* oxygen-vacancy–fluorine complex near the interface of an amorphous HfO$_{2}$ film on amorphous SiO$_{2}$, 2.7 Å into the a-HfO$_{2}$ from interface 1: HISS (remark: one site in one model; a metastable level in HSE06; the glass itself may hold the carrier; includes a wider rearrangement of the stack; the same calculation in HSE06 missed its lab check) 0/-1 trap level above the valence band edge of amorphous HfO$_{2}$ 5.43 eV